an isolated pair of neutral H and Te atoms (lowest electronic state found, relative to the separate atoms) was studied in scalar-relativistic CCSD(T) (remark: not checked against measurements), where its interaction energy (1.2 Å apart) equals 0.739 eV, its interaction energy (1.3 Å apart) equals -1.094 eV and its interaction energy (1.4 Å apart) equals -2.159 eV.